Calculated properties

According to HSE, a neutral missing O atom (site 7 of 8) in CaLa$_3$Fe$_4$O$_{12}$ (Pm) (40-atom supercell) has a density of states within about 0.4 eV of the Fermi level of 0.012 states/eV per atom, a net spin moment of the cell of 40 μB and a largest spin moment on one atom of 4.174 μB.
At the GGA-PBEsol level, Hf substituting for Ti (site 1 of 3) in Li3Ti4O8 (C2/m) (12.5% Hf) shows a density of states within about 0.4 eV of the Fermi level of 0.255 states/eV per atom.
At the HISS level, NiPdAuZn$_3$ (I4/mmm) shows a density of states within about 0.4 eV of the Fermi level of 0.242 states/eV per atom and a highest zone-centre vibration of the computed cell of 232.9 cm⁻¹.
According to GGA-PBEsol, a neutral missing Ag atom (site 5 of 7) in Ag$_{14}$GaSn (Amm2) (32-atom supercell) has a density of states within about 0.4 eV of the Fermi level of 0.301 states/eV per atom.
At the LDA level, Cs$_2$WOBr$_2$Cl$_3$ (Fmm2) (remark: doubtful: the average over energy may be far from the value at the Fermi level itself, and can even change the other way) shows a density of states within about 0.4 eV of the Fermi level of 0.283 states/eV per atom.
According to GFN1-xTB (tight binding), Y substituting for Ti in corundum-type Ti2O3 (R-3c) (1 in 16) has a density of states within about 0.4 eV of the Fermi level of 1.538 states/eV per atom.
At the GGA-PBEsol level, Mn substituting for Mo in cubic perovskite BaMoO3 (Pm-3m) (1 in 8) shows a density of states within about 0.4 eV of the Fermi level of 0.365 states/eV per atom, a net spin moment of the cell of 4.554 μB and a largest spin moment on one atom of 3.412 μB.
According to HSE, Ni incorporated on the Ir sublattice in Ca$_4$Ir (I4$_1$/amd) (substitution level 1/6) has a density of states within about 0.4 eV of the Fermi level of 0.512 states/eV per atom.
According to r2SCAN+SOC, Ag incorporated on the Sc sublattice in Sc$_2$C (discandium carbide) (P-3m1) (doped with 12.5% silver) has a density of states within about 0.4 eV of the Fermi level of 0.434 states/eV per atom.
At the rev-vdW-DF2 level, a neutral missing Se atom (site 3 of 5) in HfPt$_4$Se$_{10}$ (P-3m1) (45-atom supercell) shows a density of states within about 0.4 eV of the Fermi level of 0.229 states/eV per atom.
At the HISS level, C incorporated on the N sublattice (next to 3 Al and 1 Mo) in MoAlN$_2$ (P3m1) (doped with 25% carbon) shows a density of states within about 0.4 eV of the Fermi level of 0.284 states/eV per atom.
At the r2SCAN+rVV10 level, Nb incorporated on the Co sublattice in D019 MoCo$_3$ (substitution level 1/18) shows a density of states within about 0.4 eV of the Fermi level of 0.786 states/eV per atom, a spin polarisation near the Fermi level of -2.24 %, a net spin moment of the cell of 11.83 μB and a largest spin moment on one atom of 1.099 μB.
At the r2SCAN+rVV10 level, Au incorporated on the Ni sublattice (11-fold site) in VNi (Pnma) (substitution level 1/16) shows a density of states within about 0.4 eV of the Fermi level of 0.970 states/eV per atom.
At the LDA level, a neutral H interstitial defect in RuNiAl$_{12}$ (Amm2) (28-atom supercell) shows a density of states within about 0.4 eV of the Fermi level of 0.402 states/eV per atom.
At the GGA-PBEsol level, La$_2$Pt$_3$IrSn$_4$ (C222) shows a density of states within about 0.4 eV of the Fermi level of 0.596 states/eV per atom.
At the vdW-DF level, Zr incorporated on the Nb sublattice in cubic perovskite BaNbO$_3$ (substitution level 1/8) shows a density of states within about 0.4 eV of the Fermi level of 0.274 states/eV per atom.
According to GGA-PBEsol, Ni incorporated on the Nb sublattice in C15 NbCr$_2$ (substitution level 1/8) has a density of states within about 0.4 eV of the Fermi level of 1.045 states/eV per atom.
At the r2SCAN+rVV10 level, Pb incorporated on the Mg sublattice in Mg$_4$As$_3$ (I-43d) (substitution level 1/16) shows a density of states within about 0.4 eV of the Fermi level of 0.469 states/eV per atom.
At the vdW-DF level, In8Sn3 (C2/m) shows a density of states within about 0.4 eV of the Fermi level of 0.453 states/eV per atom.
According to r²SCAN, In incorporated on the Ge sublattice (next to 1 C) in SnGe$_4$C (Cm) (doped with 6.25% indium) has a density of states within about 0.4 eV of the Fermi level of 0.122 states/eV per atom.
At the GGA-PBEsol level, a neutral missing La atom in La$_2$PtAu$_3$Al$_4$ (P-4m2) (30-atom supercell) shows a density of states within about 0.4 eV of the Fermi level of 0.555 states/eV per atom.
According to v2-sregTM, a neutral B interstitial defect in BaRh$_6$Ge$_4$ (P-6m2) (33-atom supercell) has a density of states within about 0.4 eV of the Fermi level of 0.387 states/eV per atom.
According to r²SCAN, Ta incorporated on the Hf sublattice (next to 2 C and 1 N) in Hf$_4$CN (Cmmm) (substitution level 1/16) has a density of states within about 0.4 eV of the Fermi level of 0.406 states/eV per atom.
According to GGA-PBEsol, N incorporated on the C sublattice in TiV$_2$C$_2$ (Immm) (doped with 12.5% nitrogen) has a density of states within about 0.4 eV of the Fermi level of 0.425 states/eV per atom.
At the WC level, a neutral missing Ga atom (site 1 of 3) in Sr$_2$Zn$_3$Ga$_4$Si (P-4m2) (30-atom supercell) shows a density of states within about 0.4 eV of the Fermi level of 0.340 states/eV per atom.
According to GGA-PBEsol, W$_2$MoAl$_3$N$_6$ (P3m1) has a density of states within about 0.4 eV of the Fermi level of 0.398 states/eV per atom, a largest spin moment on one atom of 0.000 μB and a spin polarisation near the Fermi level of -0.61 %.
At the r2SCAN+rVV10 level, a neutral missing Se atom (site 2 of 9) in Pt$_5$Se$_9$Te (P1) (30-atom supercell) shows a density of states within about 0.4 eV of the Fermi level of 0.265 states/eV per atom.
According to r²SCAN, a neutral Cu-on-Ag antisite defect in AgCu$_2$ (Fd-3m) (48-atom supercell) has a density of states within about 0.4 eV of the Fermi level of 0.279 states/eV per atom.
According to LDA, Zn substituting for Co (site 1 of 7) in Co7Pd4Ni3 (P3m1) (14.3% Zn) has a density of states within about 0.4 eV of the Fermi level of 1.214 states/eV per atom, a spin polarisation near the Fermi level of -60.10 %, a net spin moment of the cell of 13.32 μB and a largest spin moment on one atom of 1.862 μB.
According to GGA-PBEsol, CaPd$_3$Ge$_2$ (P6$_3$/mmc) has a density of states within about 0.4 eV of the Fermi level of 0.432 states/eV per atom.
According to GGA-PBEsol, Mn2ZrCSi (Cmcm) has a density of states within about 0.4 eV of the Fermi level of 0.694 states/eV per atom, a spin polarisation near the Fermi level of -3.95 % and a largest spin moment on one atom of 0.851 μB.
At the OFR2 level, Ge substituting for Si in Ir2Si (Pnma) (1 in 8) shows a density of states within about 0.4 eV of the Fermi level of 0.491 states/eV per atom.